DFT results

Compound & Space group & Theory & Remark & Calculated VBM–CBM gap [eV] & lab value \\
\hline
CsNdO2 & #194 & r2SCAN meta-GGA & 4f levels left out & 3.38 & - \\
Na3Al3W2O12 & Ia-3d & HSE06 hybrid DFT & - & 4.60 & - \\
MgSn4Te5 & C2/m & r²SCAN+rVV10 & - & 0.19 & - \\
(NO)2(B2F7)(BF4) & C2 & HSE06 hybrid DFT & - & 5.25 & - \\
Li3CaSbO5 & #2 & r2SCAN meta-GGA & - & 3.93 & - \\
Mg20SiAs12 & #204 & HSE06 hybrid DFT & - & 1.36 & - \\
CsBaHfNbO6 & #216 & HSE06 hybrid DFT & - & 3.81 & - \\
Ba3Yb2Co2N4 & #56 & HSE06 hybrid DFT & - & 0.00 & - \\
BaPdF4 & #36 & HSE06 hybrid DFT & - & 3.81 & - \\
Ca3HgO4 & R-3 & HSE06 hybrid DFT & - & 2.70 & - \\
SiSe2 & #122 & HSE06 with spin-orbit coupling & - & 3.33 & SiSe2 (phase not stated): band gap 2.4 eV \\
MgInSe2 & #123 & r2SCAN meta-GGA & - & 0.00 & - \\